Simulation summary

Task: estimate the r²SCAN result for europium (Cmme, orthorhombic).
Answer: ε″ (interband, 3 eV) 4.5 and ε″ (interband, 5 eV) 2.4